DFT-r2SCAN gives orthorhombic Ti3RhN (Cmcm, no. 63) a main component Vzz of the EFG tensor at Rh of -5.85 ×10²¹ V/m², an EFG asymmetry (Rh) of 0.57, a main component Vzz of the EFG tensor at N of 0.34 ×10²¹ V/m², an EFG asymmetry (N) of 0.84, a magnitude of e²qQ/h at the N site of 0.168 MHz and a max. NQR freq. (N) of 0.162 MHz.